Simulation summary

r2SCAN+rVV10 predicts that the reaction O-GaMe2* + Me2NNH2 → O-GaMe(NHNMe2)* + CH4 (co-reactant's ligand exchange; following O-H* + GaMe3 → O-GaMe2* + CH4; the grafted Ga is bonded to one O and one OH of the surface) on α-cristobalite SiO2(101) surface with 4.9 single silanol groups/nm² (1.63 nm² cell) has a saddle-point distance R(Ga···N) of the bond formed in the reaction of 2.02 angstrom, a saddle-point distance R(H···O) of the bond formed in the reaction of 1.52 angstrom, a saddle-point distance R(H···C) of the bond formed in the reaction of 1.29 angstrom, a saddle-point distance R(N···H) of the bond broken in the reaction of 1.08 angstrom, a saddle-point distance R(O···H) of the bond broken in the reaction of 1.38 angstrom and a saddle-point distance R(Ga···C) of the bond broken in the reaction of 2.16 angstrom.